DFT results

At the HSE06 level, a random solid solution of CdSn₀.₇₃₃Si₀.₂₆₇P₂ in I4̄2d, No. 122 shows a theoretical VBM–CBM gap of 1.5 eV.